Formula  Space group  System  Theory  Result
MnBiScTe4  -  sheet  RPBE  magnetization M 0.71 μ_B/atom
CdZnS2  R3m  -1.5% biaxial strain in the (10-10) plane  PET-OMat-S (machine-learned potential)  volume per atom 22.7 Å^3/atom